Calculated properties

r2SCAN+rVV10 gives BiInS₂ [No. 63] a volume of 24.6 Å³/atom. r2SCAN predicts that YFe₃RhAs₁₂ [No. 11] has a volume of 17.0 Å³/atom. r2SCAN predicts that Mo₅NiSi₂ [No. 115] has a volume of 14.1 Å³/atom. r2SCAN gives Sc₅B₄N₃ [No. 164] a volume of 10.7 Å³/atom.